formula & symmetry & functional & calculated band-gap energy [eV] \\
\hline
orthorhombic B2 Co1 Mn1 & Amm2 & DFT (LDA) & 0.0 \\